With PBEsol, we obtain for O interstitial at the Σ27 boundary joining (1 -4 1) and (-11 -4 5) planes of two bcc W grains, asymmetric, misorientation 35.4° (site ranked 63 of 88 from the most stable by a learned potential, 0.78 solute atoms per nm²) (remark: not checked against measurements) a segregation energy E_seg, referenced to the lowest-energy site in bulk W (negative means segregation is favorable) of -0.90 eV.